{"formula": "Ta3MnGa2C2", "sg": "#156", "case": "Zr_Ta center (site 2 of 3), sublattice concentration 1/12", "xc": "PBEsol+DMFT", "largest screened d-shell local moment in the paramagnetic phase [Bohr magnetons]": 2.355, "maximum instantaneous local moment of a d shell [Bohr magnetons]": 2.888}
{"formula": "BeSn2ZnTe4", "sg": "#2", "xc": "DFT (PBEsol)", "V/N [A^3/atom]": 25.4}
{"formula": "ScCoCuSn", "sg": "#216", "case": "neutral Co_Sc center, 32-atom supercell, referenced to the pure elements", "xc": "DFT (PBEsol)", "formation enthalpy [eV]": 1.98}
{"formula": "SnGe3S2Te2", "sg": "#6", "case": "P_S center (5-fold site), sublattice concentration 1/8", "xc": "HSE06 hybrid DFT", "energy of substitution [eV]": 1.14}
{"formula": "B2InP2As", "sg": "#25", "xc": "DFT (PBEsol)", "V/N [A^3/atom]": 16.1}
{"formula": "Cu2ZnAlTe4", "sg": "#121", "case": "Cl_Te center, sublattice concentration 1/16", "xc": "HSE06 hybrid DFT", "energy of substitution [eV]": -1.22}
{"formula": "Hf2MoPd", "sg": "#123", "case": "(110) facet, 7.0 Å slab", "xc": "HISS", "computed E_gap [eV]": 0.00}
{"formula": "HfTaSe2Te2", "sg": "C2/m", "case": "sheet, 1 layer", "xc": "optB88-vdW", "remark": "doubtful", "average DOS within approximately ±0.2 eV of the Fermi level [states/eV per atom]": 0.512}
{"formula": "Mg2La3Ag", "sg": "P4/mmm", "case": "Zn substituting for Ag, 1 in 4", "xc": "r2SCAN meta-GGA", "average DOS within approximately ±0.4 eV of the Fermi level [states/eV per atom]": 1.008}
{"formula": "WAl4", "sg": "#1", "xc": "DFT (PBEsol)", "average DOS within approximately ±0.4 eV of the Fermi level [states/eV per atom]": 0.337}
{"formula": "Pb3Hf2TiO9", "sg": "#156", "case": "Sb_Hf center (site 1 of 2), sublattice concentration 1/4", "xc": "LDA+U", "net spin magnetisation per cell [Bohr magnetons]": 1, "maximum atom-resolved spin moment [Bohr magnetons]": 0.241}
{"formula": "Co2N", "sg": "#58", "case": "(100) facet, 8.4 Å slab", "xc": "DFT (PBEsol)", "surface energy γ [J/m2]": 2.39}
{"formula": "NaGeSb", "sg": "#186", "case": "Sn_Sb center, sublattice concentration 1/8", "xc": "r2SCAN meta-GGA", "computed energy gap between occupied and unoccupied states [eV]": 0.000}
{"formula": "YbAu2Si2", "sg": "#139", "case": "(100) facet, 8.5 Å slab", "xc": "MACE-MPA-0 (machine-learned potential)", "surface energy γ [J/m2]": 0.91}
{"formula": "Cu3PSe4", "sg": "#31", "case": "Pb_Cu center (site 1 of 2), sublattice concentration 1/12", "xc": "BEEF-vdW", "computed energy gap between occupied and unoccupied states [eV]": 0.000}
{"formula": "monoclinic GaTe", "sg": "#12", "case": "2D sheet, 2 ML", "xc": "r²SCAN+D3(BJ)", "CBM depth below vacuum [eV]": 3.50}
{"formula": "CrPd2Au", "sg": "#123", "xc": "r2SCAN meta-GGA", "a-axis length [Å]": 4.002, "lattice constant c [Å]": 3.856}
{"formula": "VP4", "sg": "#15", "case": "(001) facet, 8.1 Å slab", "xc": "r²SCAN+rVV10", "work function Φ [eV]": 5.22}
{"formula": "NaO2Cl", "sg": "C2/c", "case": "(110) surface, 12.9 Å film", "xc": "r²SCAN+rVV10", "valence band maximum below the vacuum level [eV]": 5.08}
{"formula": "BaNi2Si", "sg": "#59", "xc": "MACE-MPA-0 (machine-learned potential)", "V/N [A^3/atom]": 20.4}
{"formula": "Ag2TeS", "sg": "#36", "case": "(110) facet, 4.1 Å slab", "xc": "DFT (PBEsol)", "valence band maximum below the vacuum level [eV]": 5.40}
{"formula": "La2Pd6P", "sg": "#166", "case": "(0001) facet, 22.6 Å slab", "xc": "r2SCAN meta-GGA", "average nearest-neighbor distance [Å]": 2.527, "film thickness measured between the outermost atomic centers [Å]": 20.18, "minimum atomic pair distance r_min [Å]": 2.386}
{"formula": "NbNiCuAl", "sg": "#119", "xc": "MACE-MPA-0 (machine-learned potential)", "V/N [A^3/atom]": 13.8}
{"formula": "Mn2AlSi", "sg": "#139", "xc": "HSE06 hybrid DFT", "remark": "doubtful: it includes the strain energy of another functional's geometry", "formation energy [eV atom⁻¹]": 0.03}